{"compound": "one Zr atom on a substrate-free 1H-NbS2 single layer with an isolated S vacancy in the upper atomic plane of S", "method": "RPBE on rev-vdW-DF2 geometries", "remark": "the same calculation in r2SCAN+rVV10 missed its lab check", "Eb at the lowest-energy site, relative to the free atom (positive = bound) [eV]": 6.59, "ΔETS for atom permeation, referenced to the gas-phase atom [eV]": -4.71, "most favourable site energy, adatom on the perfect sheet taken as zero [eV]": 0.52, "energy at the top of the pass-through path measured from the adatom state on the pristine monolayer [eV]": 2.40}
{"compound": "O_i in a-In-Ga-Zn-O (In:Ga:Zn = 1:1:2)", "system": "at a site where it rests at charge 0 as a peroxide ion, with O bonded to Ga at 1.90 Å, In at 2.47 Å, and O bonded to Ga at 1.89 Å, Zn at 2.03 Å, Fermi level at the conduction band minimum, against ½O2", "method": "DFT-HSE06", "remark": "a learned potential made the glass; not checked against measurements, and a related check on crystals missed; one site in one model", "E^f (q = 0) [eV]": 0.96}
{"compound": "amorphous Ga2O3", "system": "O atom (bonded to 3 Ga; 3.42 Å from the defect) at an O vacancy holding one H (charge -1; as H on metal; the missing O was bonded to 3 Ga; nearest metals Ga at 1.7 Å, Ga at 1.8 Å, Ga at 2.5 Å, Ga at 3.0 Å and Ga at 3.7 Å)", "method": "DFT-r2SCAN", "remark": "not checked against measurements; a learned potential made the glass; metals trap two of the electrons, and in HSE06 such forms are almost never as stable as charge +1; without the cell's charged background, about 0.2 eV higher per unit of positive charge; with the core hole its sign may differ", "initial-state O 1s binding energy relative to the average for oxygen in the defect-free film [eV]": -0.21, "O 1s BE shift (initial state only, same atom, defective minus pristine) [eV]": -0.01}
{"compound": "amorphous InGaZnO4", "system": "Ga atom (bonded to 4 O at 1.83 to 1.86 Å) (the lower in coupling of 2 such), defect-free, quenched sample 8", "method": "r2SCAN with semicore states", "remark": "such values missed their lab check; a learned potential made the glass", "C_Q(⁷¹Ga) [MHz]": 12.4}
{"compound": "bare amorphous Al2O3", "system": "reacted H2O (split into OH (on Al) and H (on O)), coverage 0.90 per nm²", "method": "r2SCAN on r2SCAN+rVV10 geometries", "remark": "one small patch, and a learned potential made the glass; other products may be lower", "change in the vacuum energy level from the adsorbate-free to the adsorbate-covered surface [eV]": -0.22}
{"compound": "amorphous MoO3 with 4.1 OH per nm² (a model of molybdenum's native oxide)", "system": "(cyclopentadienyl)trimethoxohafnium adsorbed, 1.46 nm² cell", "method": "transition-state theory on optB88-vdW//r2SCAN+rVV10", "remark": "not checked against measurements; includes a rearrangement of the surface; one patch of a glass that a learned potential made", "molecular desorption activation energy from the local Arrhenius slope at 250 °C [eV]": 1.99, "lg(k_des/s⁻¹), molecular desorption, T = 150 °C": -1.3, "lg(k_des/s⁻¹), molecular desorption, T = 250 °C": 3.3, "lg(k_des/s⁻¹), molecular desorption, T = 350 °C": 6.3, "lg(k_des/s⁻¹), molecular desorption, T = 450 °C": 8.5}
{"compound": "Mg-doped layered hexagonal ZnO (58.3% of cation sites, layers held flat)", "system": "fully relaxed Mg28Zn20O48 supercell, one special quasi-random structure", "method": "DFT (LDA)", "remark": "not checked against measurements", "relative energy with respect to the wurtzite phase [meV per formula unit]": -12.4}
{"compound": "a single Rh adatom on bare NiAl(110)", "method": "transition-state theory on RPBE with r2SCAN+rVV10's prefactor", "remark": "the same calculation in r2SCAN+rVV10 missed its lab check on barriers", "surface-diffusion hop rate per path, lowest-barrier direction, 25 °C [s⁻¹]": 150000, "surface-diffusion hop rate per path, lowest-barrier direction, 100 °C [s⁻¹]": 4.3e+06, "surface-diffusion hop rate per path, lowest-barrier direction, 250 °C [s⁻¹]": 2e+08, "surface-diffusion hop rate per path, lowest-barrier direction, 400 °C [s⁻¹]": 1.7e+09}
{"compound": "oxygen vacancy (V_O) in the vicinity of the Al2O3/Si(001) interface", "system": "0.2 Å into the amorphous Al2O3 from interface 1, the upper (001) face of Si against Al2O3, total charge 0, reaction: among the atoms of the O vacancy + H2, a step that breaks Si-Si, Al-O, O-Al, O-Al and H-H and forms Si-H, Si-H, Si-H and Al-H", "method": "DFT-HSE06", "remark": "one path at one site in one model; a more direct path may be much lower; not checked against measurements", "ETS relative to neutral site + H2(g) [eV]": 2.09}
{"compound": "amorphous In-Ga-Zn oxide (In:Ga:Zn = 4:2:3)", "system": "Ga atom (bonded to 5 O; 3.33 Å from the defect) at an O vacancy holding two H (charge +2; as one H on metal and a hydroxyl; the missing O was bonded to 3 In and 1 Zn; nearest metals In at 2.0 Å, Zn at 2.1 Å, In at 2.3 Å, In at 2.7 Å and Ga at 3.1 Å)", "method": "HSE06 on r2SCAN geometries", "remark": "such values missed their lab check; a learned potential made the glass", "C_Q(⁷¹Ga) [MHz]": 11.6}
{"compound": "atomic chlorine adsorbed on molybdenum (110)", "method": "detailed balance with unit sticking on rev-vdW-DF2", "remark": "this method missed its lab check on binding energies", "log10 of the thermal desorption rate constant k_des in s⁻¹ at 200 °C": -32.1, "log10 of the thermal desorption rate constant k_des in s⁻¹ at 300 °C": -23.9, "log10 of the thermal desorption rate constant k_des in s⁻¹ at 400 °C": -18.2}
{"compound": "gaseous Ge(tBu)Cl3", "system": "name: (tert-butyl)trichlorogermane", "method": "ωB97M-V//ωB97X-D3(BJ)", "Cl(3p) character of the attached electron's orbital at the anion's equilibrium geometry [%]": 39, "Ge(4s) character of the attached electron's orbital at the anion's equilibrium geometry [%]": 24, "Ge(4p) character of the attached electron's orbital at the anion's equilibrium geometry [%]": 23, "C(2p) character of the attached electron's orbital at the anion's equilibrium geometry [%]": 7, "r_rms (added-electron orbital, anion at its optimized geometry) [Å]": 2.2}
{"compound": "fluorinated wurtzite ZnO(10-10), with 11.9 F per nm²", "system": "reaction Zn* + F* + SiI4(g) → ZnI* + SiFI3(g) at a top Zn atom (originally bonded to 4 F and 1 O), 1.34 nm² cell", "method": "rev-vdW-DF2//r2SCAN+rVV10", "remark": "not checked against measurements; the surface is metastable, as it has a lower form", "reaction energy of the ligand's uptake [eV]": -1.34}
{"compound": "reaction AlH3Cl* + TiCl3* → TiHCl3* + AlH2Cl* on the Al-terminated Al3Ti(110) surface", "method": "r2SCAN+rVV10//rev-vdW-DF2", "remark": "the same calculation in rev-vdW-DF2 missed its lab check; may include the slab's own magnetism; the saddle is only one stage's, and another may be higher; DFT didn't follow the whole path", "ΔE‡ from the separately adsorbed reactants [eV]": 0.75}
{"compound": "atomic H adsorbed on fluorinated monoclinic ZrO2(-111), with 18.0 F per nm²", "system": "coverage of 0.75 × 10¹⁴ cm⁻²", "method": "r2SCAN+rVV10", "remark": "not checked against measurements; the surface is metastable, as it has a lower form; a bond of the surface opens", "E_ads (negative for stable adsorption) [eV]": -1.08, "binding energy relative to ½ H2 (negative = more stable than ½ H2) [eV]": 1.26}
{"compound": "an O vacancy in amorphous In-Ga-Zn oxide (In:Ga:Zn = 5:1:3)", "system": "Fermi level at the conduction band minimum, against ½O2", "method": "DFT-HSE06", "remark": "a learned potential made the glass; not checked against measurements", "formation energy standard deviation among defect sites, charge +2 [eV]": 0.56}